| Compound | Symmetry | System | Theory | Result |
|---|---|---|---|---|
| Au3Ni5 | I-4m2 | spins ferromagnetic | HISS | theoretical band gap 0.00 eV |
| Ag₂CuIn | P3m1, trigonal | - | DFT-r2SCAN | lattice constant a 2.981 Å; lattice constant c 9.077 Å; density 9.369 g/cm³; mean distance to the nearest neighbour 2.764 Å; shortest distance from In to its first shell of neighbours 2.778 Å; longest distance from In to its first shell of neighbours 3.031 Å |
| C₈H₂F₄O₄ | C2/m, monoclinic | pressure: 4.5 GPa | HSE06+D3 | lattice constant a 8.115 Å; lattice constant b 9.395 Å; lattice constant c 4.650 Å; density 2.230 g/cm³; mean distance to the nearest neighbour 1.238 Å; mean distance from the F site to its first shell of neighbours 1.333 Å |
| Y₃TaO₇ | Cmcm, orthorhombic | sheared by +4.5% between the [001] and [100] axes | HSE12s | theoretical band gap 5.27 eV |